PBEsol ΔSCF on HSE06 geometries run on Al0.25Ga0.75N/GaN(0001) with the Al0.25Ga0.75N coherently strained to the substrate, Ga atom (bonded to 3 N at 1.91 to 1.93 Å and 1 O at 2.03 Å; bonded to the added O; 1.0 Å into the GaN from the interface at the Ga face (0001) of GaN) at an N vacancy with added O (charge +1; 1.6 Å into the GaN from the interface at the Ga face (0001) of GaN) in a stack (remark: atoms' shifts narrowly missed their lab check; one small model of the interface; the alloy is an ordered stand-in) finished: core-level Ga 2p binding-energy shift (relative to the same atom without the defect) = 0.83 eV, initial-state part of the Ga 2p shift (relative to the same atom without the defect) = 0.77 eV, final-state (screening) part of the Ga 2p shift (relative to the same atom without the defect) = 0.06 eV
r2SCAN ΔSCF run on non-crystalline Ga-Zn oxide of metal composition Ga:Zn = 5:1, Ga atom (neighbours O at 1.84, 1.89 and 1.90 Å; H at 1.53 Å; nearest metal Zn at 2.83 Å; 1.53 Å from the defect) at an O vacancy holding one H (charge +1; as H on metal; the missing O was bonded to 3 Ga; nearest metals Ga at 1.7 Å, Ga at 2.7 Å, Ga at 2.8 Å, Ga at 3.1 Å and Ga at 3.4 Å) (remark: not checked against measurements; a learned potential made the glass; without the cell's charged background, about 0.2 eV higher per unit of positive charge) finished: core-level Ga 2p binding-energy shift (relative to its element's mean in the defect-free film) = -0.09 eV